amorphous SiO<sub>2</sub> after drying, with 1.4 free OH/nm² and exposed, strained Si centers, C atom (bonded to 2 H and 2 C) of intact adsorbed EtCOOH, adsorbate coverage of 0.69 per nm² | r²SCAN+rVV10 (remark: one small patch, and a learned potential made the glass; the surface is metastable, as it has a lower form; at best metastable, as a reacted form is lower) | length of the C–H bond: 1.09 Å | smallest bond length d(C–C): 1.48 Å | maximum C–C bond length: 1.54 Å | height above the topmost non-hydrogen atom of the adsorbate-free surface: 1.5 Å